DFT results

LaZn2GaAl, (100) surface slab, ~10 Å thick ({100} of the parent tetragonal lattice), outermost Al replaced by Sn
functional: HSE
calculated band gap: 0.00 eV

Al5InSb6 (P31m)
functional: HSE
calculated band gap: 1.47 eV